First-principles data

Compound  System  Method  Remark  Result
conversion of [ReO3(OH)(H2O)] to [ReO3F(H2O)2] by uptake of one HF molecule in water  -  PBE0-D3(BJ)/SMD//B3LYP-D4 with 12 explicit outer waters  not checked against measurements, and ωB97M-V/SMD's mean absolute error on binding constants is 1.8 log units; a species may have a lower form  decimal logarithm of the equilibrium constant K at 25 °C 1.7
reaction [VO(OH)3] + H4SiO4 ⇌ [VO(H3SiO4)(OH)2] + H2O in aqueous solution  ligand, in any protonation state: silicate  ωB97M-V/SMD//B3LYP-D4 with 12 explicit outer waters plus a DLPNO-CCSD(T) correction found without them  not checked against measurements, and ωB97M-V/SMD's mean absolute error on binding constants is 1.8 log units; a large T1 diagnostic  decimal logarithm of the equilibrium constant K at 25 °C 3.7
reaction [Ge(OH)4] + C6H8O7 ⇌ [Ge(C6H6O7)(OH)2(H2O)] + H2O in aqueous solution  ligand, in any protonation state: citrate  r2SCAN-D4/SMD//B3LYP-D4 with no outer waters  not checked against measurements, and ωB97M-V/SMD's mean absolute error on binding constants is 8.1 log units  decimal logarithm of the equilibrium constant K at 25 °C -0.9
solution-phase equilibrium C2H8O7P2 + [Zr(OH)2(H2O)6]²⁺ ⇌ [Zr(C2H6O7P2)(H2O)6]²⁺ + 2 H2O (solvent: water)  ligand, in any protonation state: 1-hydroxyethane-1,1-diphosphonate  ωB97M-V/SMD//B3LYP-D4 with no outer waters  not checked against measurements, and ωB97M-V/SMD's mean absolute error on binding constants is 8.1 log units  decimal logarithm of the equilibrium constant K at 25 °C 16.2; ΔrG⦵(25 °C) -92.5 kJ/mol
reaction [TaO(OH)3(H2O)2] + C6H6O ⇌ [Ta(C6H5O)(OH)4(H2O)] + H2O in aqueous solution  ligand, in any protonation state: phenolate  ωB97M-V/C-PCM//B3LYP-D4 with no outer waters  not checked against measurements, and ωB97M-V/SMD's mean absolute error on binding constants is 8.1 log units  decimal logarithm of the equilibrium constant K at 25 °C 4.3
reaction [Zr(C2O4)(OH)2(H2O)3] + C2H2O4 ⇌ [Zr(C2O4)2(H2O)4] + H2O in aqueous solution  ligand, in any protonation state: oxalate  ωB97M-V/SMD//B3LYP-D4 with no outer waters  not checked against measurements, and ωB97M-V/SMD's mean absolute error on binding constants is 8.1 log units  decimal logarithm of the equilibrium constant K at 25 °C 10.4; ΔrG⦵(25 °C) -59.5 kJ/mol
complexation reaction [MoO3F(OH)]²⁻ + HF = [MoO3F2(H2O)]²⁻ in water  -  ωB97M-V/C-PCM//B3LYP-D4 with no outer waters  not checked against measurements, and ωB97M-V/SMD's mean absolute error on binding constants is 8.1 log units  decimal logarithm of the equilibrium constant K at 25 °C 4.9
reaction [Hf(OH)4(H2O)2] + H2O2 ⇌ [Hf(HO2)(OH)3(H2O)2] + H2O in aqueous solution  ligand, in any protonation state: peroxide  ωB97M-V/SMD//B3LYP-D4 with no outer waters  not checked against measurements, and ωB97M-V/SMD's mean absolute error on binding constants is 8.1 log units  decimal logarithm of the equilibrium constant K at 25 °C 0.3; ΔrG⦵(25 °C) -1.7 kJ/mol
formation of [Ta(C3H2O4)(OH)3(H2O)] from [TaO(OH)3(H2O)2] and C3H4O4 in aqueous solution with release of 2 H2O  ligand, in any protonation state: malonate  DLPNO-CCSD(T)/CBS//B3LYP-D4 plus ωB97M-V/SMD solvation with no outer waters  not checked against measurements, and ωB97M-V/SMD's mean absolute error on binding constants is 8.1 log units  decimal logarithm of the equilibrium constant K at 25 °C 5.3
aqueous-phase ligand substitution step [TiO(C2O4)(OH)2]²⁻ + C2H2O4 ⇄ [Ti(C2O4)2(OH)2]²⁻ + H2O  ligand, in any protonation state: oxalate  r2SCAN-D4/SMD//B3LYP-D4 with 12 explicit outer waters  not checked against measurements, and ωB97M-V/SMD's mean absolute error on binding constants is 1.8 log units  decimal logarithm of the equilibrium constant K at 25 °C 12.5
aqueous equilibrium [B(OH)4]⁻ + C2H2O4 ⇌ [B(C2O4)(OH)2]⁻ + 2 H2O  ligand, in any protonation state: oxalate  ωB97M-V/SMD//B3LYP-D4 with 12 explicit outer waters  not checked against measurements, and ωB97M-V/SMD's mean absolute error on binding constants is 1.8 log units  decimal logarithm of the equilibrium constant K at 25 °C 8.1; ΔrG⦵(25 °C) -46.5 kJ/mol
equilibrium in water between reactants [MoO3(OH)]⁻ + C2H6O2 and products [MoO3(C2H5O2)]⁻ + H2O  ligand, in any protonation state: ethylene glycol  LC-ωPBE-D3(BJ)/SMD//B3LYP-D4 with no outer waters  not checked against measurements, and ωB97M-V/SMD's mean absolute error on binding constants is 8.1 log units  decimal logarithm of the equilibrium constant K at 25 °C -1.6
conversion of [SbF(OH)2(H2O)] to [SbF2(OH)(H2O)2] by uptake of one HF molecule in water  -  ωB97M-V/SMD//B3LYP-D4 with 12 explicit outer waters plus a DLPNO-CCSD(T) correction found without them  not checked against measurements, and ωB97M-V/SMD's mean absolute error on binding constants is 1.8 log units; a structure keeps a stray imaginary mode  decimal logarithm of the equilibrium constant K at 25 °C 2.4
reaction [WO2F(OH)(H2O)2] + HF ⇌ [WO2F2(H2O)2] + H2O in aqueous solution  -  PBE0-D3(BJ)/SMD//B3LYP-D4 with no outer waters  not checked against measurements, and ωB97M-V/SMD's mean absolute error on binding constants is 8.1 log units  decimal logarithm of the equilibrium constant K at 25 °C 4.9
complex formation in aqueous solution according to [VO2(H2O)4]⁺ + C6H6O2 ⇄ [VO(C6H5O2)(OH)(H2O)2]⁺ + 2 H2O  ligand, in any protonation state: catecholate  PBE0-D3(BJ)/SMD//B3LYP-D4 with no outer waters  not checked against measurements, and ωB97M-V/SMD's mean absolute error on binding constants is 8.1 log units  decimal logarithm of the equilibrium constant K at 25 °C 2.7
the aqueous equilibrium [Ge(HO2)2(OH)4]²⁻ + H2O2 ⇌ [Ge(HO2)3(OH)3]²⁻ + H2O  ligand, in any protonation state: peroxide  PBE0-D3(BJ)/SMD//B3LYP-D4 with no outer waters  not checked against measurements, and ωB97M-V/SMD's mean absolute error on binding constants is 8.1 log units  decimal logarithm of the equilibrium constant K at 25 °C 1.0
aqueous-phase ligand substitution step [MoO4]²⁻ + C4H6O5 ⇄ [MoO2(C4H3O5)(OH)]²⁻ + H2O  ligand, in any protonation state: L-malate  LC-ωPBE-D3(BJ)/SMD//B3LYP-D4 with no outer waters  not checked against measurements, and ωB97M-V/SMD's mean absolute error on binding constants is 8.1 log units  decimal logarithm of the equilibrium constant K at 25 °C 11.4
aqueous equilibrium [WOF5]⁻ + HF ⇌ [WF6(OH)]⁻  -  r2SCAN-D4/SMD//B3LYP-D4 with no outer waters  not checked against measurements, and ωB97M-V/SMD's mean absolute error on binding constants is 8.1 log units  decimal logarithm of the equilibrium constant K at 25 °C -8.7
the aqueous equilibrium [Si(OH)4] + C2H2O4 ⇌ [Si(C2HO4)(OH)3(H2O)]  ligand, in any protonation state: oxalate  ωB97M-V/SMD//B3LYP-D4 with 12 explicit outer waters plus a DLPNO-CCSD(T) correction found without them  not checked against measurements, and ωB97M-V/SMD's mean absolute error on binding constants is 1.8 log units  decimal logarithm of the equilibrium constant K at 25 °C -6.7
formation of [Ti(C5H7O2)(OH)3(H2O)] from [Ti(OH)4(H2O)2] and C5H8O2 in aqueous solution with release of 2 H2O  ligand, in any protonation state: acetylacetonate  LC-ωPBE-D3(BJ)/SMD//B3LYP-D4 with no outer waters  not checked against measurements, and ωB97M-V/SMD's mean absolute error on binding constants is 8.1 log units  decimal logarithm of the equilibrium constant K at 25 °C 7.8
conversion of [RuO2F2(H2O)] to [RuOF3(OH)(H2O)] by uptake of one HF molecule in water  -  PBE0-D3(BJ)/SMD//B3LYP-D4 with no outer waters  not checked against measurements, and ωB97M-V/SMD's mean absolute error on binding constants is 8.1 log units  decimal logarithm of the equilibrium constant K at 25 °C -9.2
equilibrium in water between reactants [Sb(OH)4]⁻ + C2H5NO2 and products [Sb(C2H4NO2)(OH)3]⁻ + H2O  ligand, in any protonation state: glycinate  r2SCAN-D4/SMD//B3LYP-D4 with 12 explicit outer waters  not checked against measurements, and ωB97M-V/SMD's mean absolute error on binding constants is 1.8 log units  decimal logarithm of the equilibrium constant K at 25 °C -0.4
[TiCl(OH)3(H2O)2](aq) + H⁺(aq) + Cl⁻(aq) = [TiOCl2(H2O)3](aq) + H2O  -  ωB97M-V/SMD//B3LYP-D4 with no outer waters and a literature proton hydration energy  not checked against measurements, and ωB97M-V/SMD's mean absolute error on binding constants is 8.1 log units; a structure keeps a stray imaginary mode  decimal logarithm of the equilibrium constant K at 25 °C 4.6; ΔrG⦵(25 °C) -26.2 kJ/mol
the aqueous equilibrium [WO2(OH)2(H2O)2] + HF ⇌ [WO2F(OH)(H2O)2] + H2O  -  ωB97M-V/SMD//B3LYP-D4 with 12 explicit outer waters plus a DLPNO-CCSD(T) correction found without them  not checked against measurements, and ωB97M-V/SMD's mean absolute error on binding constants is 1.8 log units  decimal logarithm of the equilibrium constant K at 25 °C 2.7
aqueous-phase ligand substitution step [SnF2(OH)4]²⁻ + HF ⇄ [SnF3(OH)3]²⁻ + H2O  -  r2SCAN-D4/SMD//B3LYP-D4 with 12 explicit outer waters  not checked against measurements, and ωB97M-V/SMD's mean absolute error on binding constants is 1.8 log units  decimal logarithm of the equilibrium constant K at 25 °C 4.6
formation of [WO2(C9H6NO)(OH)(H2O)] from [WO2(OH)2(H2O)2] and C9H7NO in aqueous solution with release of 2 H2O  ligand, in any protonation state: 8-hydroxyquinolinate  ωB97M-V/SMD//B3LYP-D4 with no outer waters  not checked against measurements, and ωB97M-V/SMD's mean absolute error on binding constants is 8.1 log units  decimal logarithm of the equilibrium constant K at 25 °C 7.2; ΔrG⦵(25 °C) -41.1 kJ/mol
the aqueous equilibrium [WF4(OH)(H2O)] + HF ⇌ [WF5(H2O)] + H2O  -  r2SCAN-D4/SMD//B3LYP-D4 with no outer waters  not checked against measurements, and ωB97M-V/SMD's mean absolute error on binding constants is 8.1 log units  decimal logarithm of the equilibrium constant K at 25 °C 2.5
aqueous-phase ligand substitution step [Ge(OH)6]²⁻ + H2O2 ⇄ [Ge(HO2)(OH)5]²⁻ + H2O  ligand, in any protonation state: peroxide  ωB97M-V/C-PCM//B3LYP-D4 with no outer waters  not checked against measurements, and ωB97M-V/SMD's mean absolute error on binding constants is 8.1 log units  decimal logarithm of the equilibrium constant K at 25 °C 5.1
the aqueous equilibrium [Si(OH)4] + C2H5NO2 ⇌ [Si(C2H4NO2)(OH)3] + H2O  ligand, in any protonation state: glycinate  ωB97M-V/SMD//B3LYP-D4 with no outer waters  not checked against measurements, and ωB97M-V/SMD's mean absolute error on binding constants is 8.1 log units  decimal logarithm of the equilibrium constant K at 25 °C -4.8; ΔrG⦵(25 °C) 27.5 kJ/mol
aqueous-phase ligand substitution step [SiO2(OH)2]²⁻ + C6H5NO2 ⇄ [SiO2(C6H4NO2)(OH)]²⁻ + H2O  ligand, in any protonation state: picolinate  ωB97M-V/SMD//B3LYP-D4 with no outer waters  not checked against measurements, and ωB97M-V/SMD's mean absolute error on binding constants is 8.1 log units  decimal logarithm of the equilibrium constant K at 25 °C -4.1; ΔrG⦵(25 °C) 23.2 kJ/mol
substitution of HF for H2O in aqueous [Zr(OH)2(H2O)6]²⁺ to form [ZrF(OH)(H2O)6]²⁺  -  r2SCAN-D4/SMD//B3LYP-D4 with 12 explicit outer waters  not checked against measurements, and ωB97M-V/SMD's mean absolute error on binding constants is 1.8 log units  decimal logarithm of the equilibrium constant K at 25 °C 6.3
reaction [WOF3(OH)(H2O)] + HF ⇌ [WOF4(H2O)] + H2O in aqueous solution  -  ωB97M-V/SMD//B3LYP-D4 with 12 explicit outer waters  not checked against measurements, and ωB97M-V/SMD's mean absolute error on binding constants is 1.8 log units  decimal logarithm of the equilibrium constant K at 25 °C -4.8; ΔrG⦵(25 °C) 27.1 kJ/mol